Computed values

* tungsten substituted for titanium at the (131) twin boundary in C54-structured TiSi2, substituted atom: Ti, distance to boundary plane: 3.2 Å, area per solute: 0.73 nm², axis convention: a < b < c: r2SCAN (remark: not checked against measurements) bulk-to-segregation-site energy difference for the solute, substitutional in bulk TiSi2 as reference (negative = exothermic segregation) 0.20 eV